DFT results

When tetragonal Ba2MgS2Br2 (I4/mmm, tetragonal) is calculated with r²SCAN+SOC, the valence-band spin splitting is 0.00 meV, the α (VB spin splitting) is 0.00 eV Å, the spin-orbit-induced spin splitting in the conduction band is 0.00 meV and the coefficient α of the linear-in-k spin splitting in the conduction band is 0.00 eV Å.
We ran r²SCAN+SOC on monoclinic Sr2CdUO6 (P2_1/c, monoclinic) and found that its valence-band spin splitting is 0.00 meV, its α (VB spin splitting) is 0.00 eV Å, its spin-orbit-induced spin splitting in the conduction band is 0.00 meV and its coefficient α of the linear-in-k spin splitting in the conduction band is 0.00 eV Å.
We ran r²SCAN+SOC on Na3CrN3 (Cmc21) and found that its valence-band spin splitting is 4 meV and its spin-orbit-induced spin splitting in the conduction band is 0.00 meV.
When Cs2Li2HfTe4 (C222) is calculated with r²SCAN+SOC, the valence-band spin splitting is 0.00 meV, the α (VB spin splitting) is 0.11 eV Å, the spin-orbit-induced spin splitting in the conduction band is 3 meV and the coefficient α of the linear-in-k spin splitting in the conduction band is 0.09 eV Å.
When MgAl2O4 (P3m1) is calculated with r²SCAN+SOC, the valence-band spin splitting is 0.00 meV and the spin-orbit-induced spin splitting in the conduction band is 0.00 meV.
We ran r²SCAN+SOC on monoclinic SrSn3Se4 (Pm, monoclinic) and found that its valence-band spin splitting is 13 meV, its α (VB spin splitting) is 0.51 eV Å and its spin-orbit-induced spin splitting in the conduction band is 71 meV.
We ran r²SCAN+SOC on monoclinic Na2Pb3ZrS6 (C2/m, monoclinic) and found that its valence-band spin splitting is 0.00 meV, its α (VB spin splitting) is 0.00 eV Å, its spin-orbit-induced spin splitting in the conduction band is 0.00 meV and its coefficient α of the linear-in-k spin splitting in the conduction band is 0.00 eV Å.
When monoclinic SnF3 (C2/c, monoclinic) is calculated with r²SCAN+SOC, the valence-band spin splitting is 0.00 meV, the α (VB spin splitting) is 0.00 eV Å, the spin-orbit-induced spin splitting in the conduction band is 0.00 meV and the coefficient α of the linear-in-k spin splitting in the conduction band is 0.00 eV Å.
We ran r²SCAN+SOC on tetragonal Cs2K2TiO4 (I-42m, tetragonal) and found that its valence-band spin splitting is 0.00 meV and its spin-orbit-induced spin splitting in the conduction band is 0.00 meV.
We ran r²SCAN+SOC on triclinic C13H11BrO2S (P-1, triclinic) and found that its valence-band spin splitting is 0.00 meV, its α (VB spin splitting) is 0.00 eV Å, its spin-orbit-induced spin splitting in the conduction band is 0.00 meV and its coefficient α of the linear-in-k spin splitting in the conduction band is 0.00 eV Å.
We ran r²SCAN+SOC on hexagonal Ca3As2P (P-62m, hexagonal) and found that its valence-band spin splitting is 0.00 meV and its spin-orbit-induced spin splitting in the conduction band is 0.00 meV.
When monoclinic ordered K0.5Na0.5GaI2 (P2/m, monoclinic) is calculated with r²SCAN+SOC, the valence-band spin splitting is 0.00 meV, the α (VB spin splitting) is 0.00 eV Å, the spin-orbit-induced spin splitting in the conduction band is 0.00 meV and the coefficient α of the linear-in-k spin splitting in the conduction band is 0.00 eV Å.
When tetragonal NaCaOF (P4/mmm, tetragonal) is calculated with r²SCAN+SOC, the valence-band spin splitting is 0.00 meV, the α (VB spin splitting) is 0.00 eV Å, the spin-orbit-induced spin splitting in the conduction band is 0.00 meV and the coefficient α of the linear-in-k spin splitting in the conduction band is 0.00 eV Å.
When α-TeI (P-1, triclinic) is calculated with r²SCAN+SOC, the valence-band spin splitting is 0.00 meV, the α (VB spin splitting) is 0.00 eV Å, the spin-orbit-induced spin splitting in the conduction band is 0.00 meV and the coefficient α of the linear-in-k spin splitting in the conduction band is 0.00 eV Å.
When orthorhombic FrK3S2 (Pmc2_1, orthorhombic) is calculated with r²SCAN+SOC, the valence-band spin splitting is 3 meV, the α (VB spin splitting) is 0.08 eV Å and the spin-orbit-induced spin splitting in the conduction band is 0.00 meV.
We ran r²SCAN+SOC on triclinic C10H9ClN2O6 (P-1, triclinic) and found that its valence-band spin splitting is 0.00 meV, its α (VB spin splitting) is 0.00 eV Å, its spin-orbit-induced spin splitting in the conduction band is 0.00 meV and its coefficient α of the linear-in-k spin splitting in the conduction band is 0.00 eV Å.